Simulation summary

- cubic diamond (C), substitutional vanadium dopant, M_tot = 1 μ_B at q = 0, M_tot = 2 μ_B at q = -1: HSE (remark: such energies were too low in their lab check) classical (Franck-Condon) emission energy for radiative electron capture at charge 0 2.24 eV, vertical photoionization energy for electron emission from charge state -1 2.34 eV, Eem^vert (h⁺ capture, initial q = -1) 2.95 eV, optical ionization energy (vertical) for hole detrapping from charge 0 3.05 eV
- CH3CH2I* dissociating into CH2CH2I* and H* on Mo (110) precovered with 1.1 methylbenzene per square nanometre, cell cross-section 1.75 nm^2: harmonic transition-state theory on RPBE//rev-vdW-DF2 (remark: an adsorbed state may be short-lived; the path may rise further; only an estimate, as no saddle converged; further bonds break past the saddle) log10 of the reverse rate constant in s⁻¹ at 300 °C, per site at unit coverages 12.6
- Mo(CO)6 adsorbed on fluorinated anatase TiO2(101), with 5.2 terminal F and 5.2 bridging F per nm², adsorbed without dissociation, 0.86/nm²: HSE06-D3//r2SCAN+rVV10 (remark: not checked against measurements; the gap nearly closes, so it's sensitive to the cell and method) adsorption energy, defined as E(adsorbate/surface) − E(surface) − E(free adsorbate) -0.60 eV
- an extra Ni atom in amorphous SiBCN with 8% H, Fermi level at mid-gap: HSE06 on r2SCAN geometries (remark: not checked against measurements; the glass is a bond-switching model; the guest binds to a flaw of the glass in some cells) most stable charge state 0.00 e
- In-Ga-Zn oxide (amorphous, 2:3:1 metal atomic ratio), Ga atom (with a share of the trapped electrons; neighbours O at 1.87, 1.87 and 1.88 Å; nearest metal In at 2.66 Å; 1.64 Å from the defect) at an O vacancy (charge 0; the missing O was bonded to 2 In and 2 Ga; nearest metals Ga at 1.6 Å, In at 1.8 Å, In at 2.5 Å, Ga at 2.8 Å and Zn at 2.9 Å): r²SCAN (remark: a learned potential made the glass) gain ΔNs in sphere-integrated s-state occupation, referenced to the same atom in the defect-free system 0.14
- amorphous In-Ga-Zn oxide (In:Ga:Zn = 3:2:1), O atom (bonded to 1 In, 2 Ga and 1 Zn at 1.85 to 2.32 Å), defect-free, quenched sample 7: HSE06 on r2SCAN geometries (remark: such values missed their lab check; a learned potential made the glass) C_Q(¹⁷O) 3.40 MHz
- HfO2 in the monoclinic P21/c phase, anion-doped with Se on 1.56% of anion sites, fully relaxed Hf32O63Se supercell: HSE06 on r2SCAN+rVV10 geometries (remark: not checked against measurements) ΔE vs. Pca2_1 -72.0 meV per formula unit
- clean GaN(10-10) surface, reaction NH2N(CH3)2(g) → NH2* + N(CH3)2* (dissociative adsorption; NH2 goes to the N atom and N(CH3)2 to the Ga atom) at two bonded surface atoms (bare Ga and bare N), periodic surface cell, 1.32 nm²: HSE06-D3(BJ)//r2SCAN+rVV10 (remark: not checked against measurements) E_ads before reaction (negative = bound) -2.29 eV, energy change on going from the separated reactants to the product -2.21 eV
- HfO2 (Pca21), F on O's site next to a vacancy of O, charge 0, spin 1/2, on the O site with 3 Hf at a mean 2.10 Å and the O site with 4 Hf at a mean 2.18 Å, about C1 symmetry, nucleus: O with 3 Hf at 2.03 to 2.12 Å, 4.37 Å from the atom with the most spin: HSE (remark: the electron may be partly the host's own) principal component of A(¹⁷O) with the smallest absolute value -4.03 MHz, ¹⁷O HFC principal value Aii (second largest in magnitude) -4.29 MHz, oxygen-17 hyperfine interaction tensor eigenvalue farthest from zero -9.79 MHz, core correction A1c to the ¹⁷O Fermi-contact hyperfine coupling 1.21 MHz
- bilayer of GaSe-type Ga2SeTe (Se-Ga-Ga-Te from the bottom) in AbbA BaaB stacking, stacking order: bottom → top, anions: uppercase: DFT-LDA (remark: not checked against measurements) vertical distance between the nearest atomic planes of adjacent layers 3.231 Å, electrostatic potential of the top vacuum region relative to the bottom one 594.6 mV, interlayer C-mode frequency (rigid-layer approximation) 12.8 1/cm, interlayer breathing mode frequency in the rigid-layer approximation 24.6 1/cm
- polar Pca2₁ HfO2 containing Y on 6.25% of cation sites together with compensating O-site vacancies on 1.56% of O sites, Hf30Y2O63 SQS (one configuration), (111) film strained biaxially by 0%, collective polarization reversal with role reversal of polar and spacer layers: HSE06 on r2SCAN+rVV10 geometries (remark: not checked against measurements) activation barrier for ferroelectric switching 61.5 meV per formula unit
- bixbyite In2O3, Be_In center, charge state +1, S = 1, In site with 6 O neighbors at 2.19 Å on average, approximate C1 symmetry: HSE (remark: a lower, rearranged state exists) N↑ − N↓ summed over all Be atoms -0.01 electrons, N↑ − N↓ summed over all In atoms -0.05 electrons, N↑ − N↓ summed over all O atoms 2.05 electrons
- Ge(100)-(2×1), with one OH and one H on each dimer, and every OH on the same side of the row, C atom (in C9H21O3Ti; bonded to 3 H and C; one of 6 alike) of the adsorbed product of the step O-H* + Ti(OiPr)4 → O-Ti(OiPr)3* + iPrOH, coverage 0.78 per nm²: HSE06 ΔSCF on r2SCAN+rVV10 geometries (remark: not checked against measurements; the product may have lower forms) core-level C 1s binding-energy shift (relative to C bonded to 3 H and C in gaseous Ti(OiPr)4) -0.66 eV
- a-Zn2SiO4, reaction Si-O + H2 → Si-H + H-O of one molecule with one Si-O bond, at one 1.65 Å bond picked for a low product, with the attacked Si bonded to 4 O, and the leaving O to 1 Si and 2 Zn at angles of 91° and 111° to the bond, at the transition state: r2SCAN+rVV10 (remark: a learned potential made the glass; other bonds change too; reducing the cations instead may be far more favourable) Bader atomic charge Q of the attacked silicon centre 3.19 e, QTAIM charge of the leaving O atom -1.40 e, Bader charge on the attacking H atom of the molecule -0.43 e, QTAIM charge of the transferred H atom 0.53 e
- adsorbate-free Rh (111) facet, C atom (bonded to 2 H and 2 C) of intact adsorbed CpH, surface coverage 1.01 nm⁻²: PBEsol ΔSCF on r2SCAN+rVV10 geometries (remark: its lab check passed, but had no case like this) C 1s core-level binding energy (CLBE, Fermi-level reference, aligned to one measured peak) 284.21 eV
- cubic Y2O3 (Ia-3), Hf_Y–H_i complex, charge +1, spin 1/2, on the Y site with 6 O at a mean 2.28 Å, about C1 symmetry, nucleus: Y with 6 O at 2.26 to 2.33 Å and 1 H at 2.41 Å, 2.41 Å from the atom with the most spin: HSE (remark: this charge is never the stable one) ∫(ρ↑ − ρ↓) dV over the atom's Voronoi cell -0.004 electrons, l = 0 projected spin population in the atom's PAW sphere -0.002 electrons, PAW-sphere p spin population of the atom -0.004 electrons, d-orbital spin population in the atom's PAW sphere -0.004 electrons, Nf↑ − Nf↓ in the atom's PAW sphere 0.003 electrons
- hydrolytic Si–N scission by the acid H3O⁺(aq) in a SiF3-N(SiH3)2 cluster representing silicon nitride, cluster-continuum, 1 added explicit waters, etchant at 1 M, addition–elimination via an adduct: DLPNO-CCSD(T)/CBS//B3LYP-D4 plus ωB97M-V/SMD solvation (remark: this method missed its lab check; the change with temperature is unreliable; with so few waters the barrier may be far off; ωB97M-V's Si-N barriers are far below those from measured etch rates) log₁₀(k_TST/s⁻¹) per bond (80 °C, [etchant] = 1 M) -2.4, log₁₀(k_TST/s⁻¹) per bond (160 °C, [etchant] = 1 M) -1.1
- In-Ga-Zn oxide (amorphous, 2:1:3 metal atomic ratio), O atom (of a hydroxyl; neighbours Zn at 1.98 Å (which has 4 O), In at 2.17 Å (6 O), Zn at 2.19 Å (5 O); H at 1.013 Å; 1.01 Å from the defect) at interstitial H (charge +1; as a hydroxyl; nearest metals Zn at 2.4 Å, Zn at 2.5 Å, In at 2.5 Å, Ga at 2.7 Å and In at 2.7 Å): r2SCAN with a full core hole (remark: such values missed their lab check; a learned potential made the glass; includes a lasting rearrangement of the glass) change in oxygen K-edge X-ray absorption onset energy from that of the same atom without the defect 2.11 eV, ΔE_centroid (O K-edge XAS, relative to the same atom without the defect) 1.29 eV
- gas-phase reaction WCl5 + Si(NH2)(OSiH3)3 → W(NHSi(OSiH3)3)Cl4 + HCl, second reactant: a molecular model of an amino group on oxide; surface modeled: silicon oxynitride: ωB97X-D3(BJ) d(W-Cl) for the reacting bond of reactant 1 2.30 Å, BO_Mayer(W–Cl) of the reacting bond in reactant 1 1.10, atomic charge of W in the first reactant from Hirshfeld population analysis 0.51 e, internuclear distance of the reacting H–N bond in the second reactant 1.01 Å, Mayer bond order (MBO) of the reactive H–N bond in the second reactant 0.93
- reaction Si3H8* → SiH3SiH2* + SiH3* on Ru/Si-terminated CsCl-type RuSi(110) precovered with 2.1 tmm per nm², 0.97 nm² cell, tmm: trimethylenemethane: r2SCAN+rVV10//rev-vdW-DF2 (remark: not checked against measurements; an adsorbate has partly split; it may split as it lands; a bond is so stretched that an adsorbate may be little more than its pieces) surface reaction energy ΔE, each adsorbate in its own cell -0.43 eV
- amorphous gallium zinc oxide (Ga:Zn = 1:5 in atomic ratio) with interstitial chlorine, electron chemical potential at the CBM, ½Cl2 as the reservoir: HSE06 (relaxed in HSE06) (remark: a learned potential made the glass; not checked against measurements) σ of the defect formation energy E^f over all sampled sites for q = -1 0.38 eV
- Al1 N1 (P6_3mc), ordered Y-for-Al substitution (1 per 4 Al sites), wurtzite phase, neutral P3m1 Al3YN4 cell with complete (0001) layers of Y, sheared on the (10-10) plane in the [-12-10] direction, remaining stresses relaxed to zero: r²SCAN (remark: the cell distorts with no load, and only one orientation of that was followed; a plane has slipped, so the cell is no longer wurtzite) smallest yttrium–nitrogen separation at maximum stress between atoms that were neighbours at zero strain 2.12 Å, length of the longest original Y–N bond at the stress maximum 2.23 Å, smallest aluminum–nitrogen separation at maximum stress between atoms that were neighbours at zero strain 1.85 Å, length of the longest original Al–N bond at the stress maximum 2.06 Å
- α-cristobalite SiO2(101) with 4.9 single silanols per nm², band of the bend of OH bonded to Si (mixed with the Si-O stretch of OH bonded to Si; motion of the slab's own bonds; the 3rd highest in wavenumber of 3 such; 2 modes per cell) at the reacting site before the step Hf-O-H* + ZrCl4 → Hf-O-ZrCl3* + HCl (earlier: HfCl4 binds at O-H and loses Cl as HCl, then H2O replaces the grafted group's Cl with OH, releasing HCl (three times)), 1.6 nm² cell: r2SCAN+rVV10 (remark: such values missed their lab check in r2SCAN+rVV10) harmonic vibrational frequency of the band's lowest mode 876 1/cm, max. harmonic freq. in the band 903 1/cm, ω_harm for an E-field along the surface normal 903 1/cm, harmonic IR band position for light polarized parallel to the surface 879 1/cm
- Si(111), with one Cl on each top Si atom, etch step F2(g) → F (on its neighbour Si) + F (on the site's own Si), with the surface's Si-Si and Si-Si (the named bond) parted, and Si-Cl formed (the first reaction of F2 near the Si-Si back bond of (*Si)2SiCl2; once the site has reacted with 1 Cl2), 1.15 nm² cell: HSE06-D3(BJ)//r2SCAN+rVV10 (remark: not checked against measurements; an adsorbed atom starts beneath the surface; includes the strain of a crowded layer) E_ads before reaction (negative = bound) -0.02 eV, energy change from the separated reactants to the product -7.16 eV
- orthorhombic perovskite PbZrO3 (Pbam), Li_Pb center, 4-fold oxygen-coordinated 4g site, mean bond distance 2.50 Å: r²SCAN nearest-neighbour Li–O distance, charge state +1 1.97 Å, magnitude of the Li displacement from its lattice site for defect charge +1 0.73 Å, nearest-neighbour Li–O distance, charge state -1 1.96 Å, magnitude of the Li displacement from its lattice site for defect charge -1 0.79 Å
- perovskite-phase SrHfO3 with 2 nitrogen substituted for oxygen and 1 oxygen vacancy for every 8 formula units, most favorable arrangement found, cell and ions relaxed, space group P1, referred to pseudo-cubic axes a ≤ b ≤ c: DFT-LDA (remark: the same calculation in r2SCAN+rVV10 missed its lab check) frequency of the soft mode polarized along a 250 1/cm
- amorphous Si3N4 with 4.3 NH2 and 4.3 NH per nm², reaction NH2* + H2O2 → OOH* + NH3 (surface group's replacement), slab area 1.16 nm² per cell: rev-vdW-DF2//r2SCAN+rVV10 (remark: not checked against measurements; one patch of a glass that a learned potential made) adsorption energy E_ads of the reactant (negative = exothermic) -1.00 eV, ΔE from infinitely separated reactants to infinitely separated products for the best of the sites tested -0.74 eV
- Si segregant at the O-terminated Rh(111)/SiO2(0001) coincidence interface (SiO2 as α-quartz), Γ = 1/0.81 atoms/nm², 13:4 interface supercell, twisted by 13.9°, SiO2 lattice strained -1.5% and -1.5%: r²SCAN (remark: this method missed its lab check; an idealized interface, with no sites tried inside the SiO2; may depend strongly on the coverage; the host has moments that may be an artifact; the fracture surfaces are metastable; the bare oxygen-rich face may have a lower form) Rice-Wang ΔW_sep per solute, solute retained on the cleaved Rh surface (< 0 embrittling) 1.72 eV, work of separation with solute minus that without, per area (solute on the Rh side of the fracture) 0.34 J/m2
- In-Ga-Zn oxide (amorphous, 1:4:1 metal atomic ratio), O atom (bonded to 2 Ga and 1 Zn; 2.85 Å from the defect) at an O vacancy with one H 3.1 Å away (charge -1; as H on metal; the missing O was bonded to 3 Ga; the metals nearest to the vacant site are Ga at 1.6 Å, Ga at 2.3 Å, Ga at 2.6 Å, Ga at 3.0 Å and Zn at 3.2 Å): HSE06 on r2SCAN geometries (remark: such values missed their lab check; a learned potential made the glass; it may ionize in a larger cell; metals trap two of the electrons, and in HSE06 such forms are almost never as stable as charge +1; includes a lasting rearrangement of the glass) C_Q(¹⁷O) 6.03 MHz
- SiF3-N(SiH3)2 + HF reaction in water (Si–N bond breaking, silicon nitride cluster model), with 4 extra explicit water molecules and 1 M etchant, via an associative route: ωB97M-V/SMD//B3LYP-D4 (remark: this method missed its lab check) ΔG(separated reactants → reactant complex) at 25 °C 33.9 kJ mol⁻¹, ΔG(INT1, adduct) at 25 °C relative to separated reactants -8.0 kJ mol⁻¹, ΔG(separated reactants → TS2) at 25 °C (H transfer) 18.4 kJ mol⁻¹, ΔG of the second intermediate vs. separated reactants (adduct, 25 °C) 6.1 kJ mol⁻¹, Gibbs energy ΔG of transition state 3 (silicon–oxygen bond formation) at 25 °C with respect to the reactants at infinite separation 16.6 kJ mol⁻¹, Gibbs free energy of the third intermediate (adduct) relative to the separated reactants at 25 °C -32.9 kJ mol⁻¹
- B1 MgO with 1 substitutional Cd on the Mg sublattice per 16-formula-unit supercell, stress-free, space group Im-3m: DD-PBE0 on r2SCAN+rVV10 geometries (remark: not checked against measurements) calculated band gap 7.03 eV
- OH/H-terminated Si0.5Ge0.5(100) (OH on Si and H on Ge in each dimer, alternating sides of the row), etch step (*Ge)2(*GeH)Si(OH) + HF(g) + HF(g) → (*Ge)(*GeH)SiF(OH) + *GeH + HF(g) (HF breaking the Si-Ge back bond, with a second HF as the proton's relay), cleavage of the 2.39 Å bond of the Si initially coordinated by O at 1.66 Å and Ge at 2.39, 2.39 and 2.46 Å, cell area 1.22 nm²: r2SCAN+rVV10 (remark: one random arrangement of the alloy) dipole moment change Δμz per cell (z pointing out of the surface, after minus before the step, any volatile product removed) -0.11 e Å